germanium | GFN1-xTB (tight binding) | Vickers hardness (empirical estimate) 5.191 GPa | longitudinal speed of sound in a polycrystal 4.831 km/s | transverse speed of sound in a polycrystal 2.637 km/s | elastic Debye temperature 301.9 K; vs measured: Vickers hardness 780 kgf/mm² (diamond), longitudinal speed of sound 5.41 km/s, transverse speed of sound 3.1 km/s (293 K), Debye temperature 374 K (pure)